First-principles data

When an extra Re atom in amorphous Hf41Si11N48 (relaxed from the largest voids, mean over sites) is calculated with r2SCAN meta-GGA (remark: not checked against measurements; a learned potential made the glass), the solution energy (against bulk Re) is 1.15 eV.
We ran rev-vdW-DF2 on an ordered monolayer of the alkyne C12H5F17 (Ge-H* + R-C≡CH → Ge-CH=CHR*, R = 1H,1H,2H,2H-perfluorodecyl) on (111)-oriented germanium passivated with one hydrogen atom on each topmost atom (3.61 molecules per nm², 2 per cell) (remark: this kind of calculation missed its lab check; such tilts were far too large) and found that its mean tilt of the tails from the surface normal is 30.5 degrees.
We ran rev-vdW-DF2//r²SCAN+rVV10 on the reaction GaCl3(g) → GaCl2* + Cl* (dissociative adsorption; GaCl2 goes to the N atom and Cl to the Al atom) at two top atoms that face each other across a trough (bare Al and bare N) on adsorbate-free AlN(10-10) (1.23 nm² cell) (remark: not checked against measurements; other bonds change too) and found that its reaction energy (from the separated reactants to the product) is -3.46 eV.
We ran rev-vdW-DF2 on the reaction HfCpNCl2* → HfCpCl2* + N* on Hf/N-terminated HfN(100) (remark: the saddle has no imaginary mode on a rigid slab) and found that its Hf-N distance in the transition state (breaking bond) is 2.81 Å, its net Bader charge on the adsorbate in the transition state is -1.66 e and its zero-point correction to the forward barrier is -0.02 eV.
When OH on Rh(211) with 1.7 preadsorbed MeCp ligands per nm² (1.78 nm² cell) is calculated with r²SCAN+rVV10//rev-vdW-DF2 (remark: the same calculation in rev-vdW-DF2 missed its lab check on clean surfaces; the layer has a lower arrangement that the search missed; the slab's lower magnetic state isn't used; the clean surface's cell may differ in width), the change in adsorption energy from the clean surface (positive if weaker) is -0.04 eV.
When the band of the O-C stretch of CH3 bonded to O (one mode per cell) at the reacting site after the step O-H* + Hf(MeCp)2Me(OMe) → O-Hf(MeCp)Me(OMe)* + MeCpH on (101)-oriented alpha-cristobalite SiO2 with 4.9 Q3 Si-OH surface sites per nm² (1.6 nm² cell) is calculated with rev-vdW-DF2 (remark: not checked against measurements; the product may have lower forms), the infrared intensity (per cell, field normal to the surface) is 40 km/mol.
We ran rev-vdW-DF2 on solid Re(C7H11)(CO)3 (C7H11 has SMILES C=C(C)[CH-]C(=C)C) (molecular crystal, space group P21/m, 2 formula units per primitive cell, hypothetical packing copied from the Mn analogue) and found that its mean Re-C bond length is 2.179 Å, its shortest intermolecular O-H contact is 2.35 Å, its shortest intermolecular C-C contact is 3.47 Å and its shortest intermolecular C-H contact is 2.99 Å.
We ran LDA on r²SCAN+rVV10 geometries on a Pca2_1 ZrO2 (101) slab in vacuum (8 cation layers) (polar axis c, 1×2 cell, with 1 × (O²⁻ added on the positive face and O²⁻ taken off on the negative face) per 74 Å² cell) (remark: not checked against measurements; the bare film is only metastable) and found that its energy change from the bare film (per pair of charges put on the faces, negative if favorable) is -1.473 eV.
We ran r2SCAN meta-GGA on interstitial Si near the interface of SiO2 on Si(001) (model 3) (2.3 Å into the amorphous SiO2 from interface 1, bonded to 2 O + 2 Si at charge +2, bonded to 3 Si at charge -2) (remark: one site in one model; one charge is only metastable; includes a wider rearrangement of the stack; the defect moves or rebonds away from this site; its depth differs with its charge; the same calculation in HSE06 missed its lab check) and found that its transition level above valence band of Si (+2/+1) is -0.15 eV.
When a lead dopant on a gallium site (PbGa) in tetragonal ordered Ga0.5Al0.5Sb (space group P-4m2) (an ordered alloy, with the pure elements as reservoirs) is calculated with HSE06 hybrid DFT (remark: not converged with the cell's size; not checked against measurements), the formation energy with Fermi level at valence band top (charge 0) is 1.63 eV.
We ran r2SCAN meta-GGA on a hydrogen interstitial (H(i)) in cubic yttrium oxide (net spin 0 μB at charge +1 and 1 μB at charge 0) (remark: one charge is never the lowest (negative U); this method missed its lab check) and found that its transition level above valence band (+1/0) is 4.30 eV and its transition level below conduction band (+1/0) is 0.37 eV.
We ran HISS on the carbon–vacancy complex (CO–VO) in sapphire (alumina) (net spin 1 μB at charge +1 and 0 μB at charge 0, in a metastable form at charge +1) (remark: such values missed their lab check) and found that its relaxation energy (charge +1, from the geometry of charge 0) is 1.36 eV, its Huang Rhys factor (charge +1, from the geometry of charge 0) is 20, its effective phonon energy (charge +1, along the +1/0 configuration coordinate) is 59 meV, its relaxation energy (charge 0, from the geometry of charge +1) is 1.32 eV, its Huang Rhys factor (charge 0, from the geometry of charge +1) is 20 and its effective phonon energy (charge 0, along the +1/0 configuration coordinate) is 58 meV.
We ran PBE0-D3(BJ)//ωB97X-D3(BJ) on the gas-phase ion-pair formation e⁻ + Te(NH2)(OtBu) → Te(OtBu)⁺ + NH2⁻ + e⁻ (remark: not checked against measurements) and found that its thermochemical threshold energy at 0 K is 9.69 eV.
We ran r2SCAN meta-GGA on Pt (space group Fm-3m) (in tension along [100], other stresses relaxed) (remark: a lower, probably false magnetic state was set aside) and found that its volume change (at 1% tensile strain) is 0.2 %, its volume change (at 2.5% tensile strain) is 0.5 % and its volume change (at 5% tensile strain) is 1.1 %.
We ran rev-vdW-DF2//r²SCAN+rVV10 on the etch reaction CuCl(s) + HBr(g) → CuBr(g) + HCl(g) of CuCl (bulk) (space group F-43m) (remark: only r2SCAN+rVV10 has a lab check's verdict) and found that its overall reaction energy per atom removed is 2.00 eV.
We ran DD-r²SCAN on S on C's site next to interstitial C in C (space group Fd-3m) (in its lowest form at each charge) and found that its lowest principal value of the elastic dipole (positive if it expands the crystal) (charge +2, Fermi level at the valence band top) is 27.8 eV, its middle principal value of the elastic dipole (positive if it expands the crystal) (charge +2, Fermi level at the valence band top) is 47.1 eV and its highest principal value of the elastic dipole (positive if it expands the crystal) (charge +2, Fermi level at the valence band top) is 71.4 eV.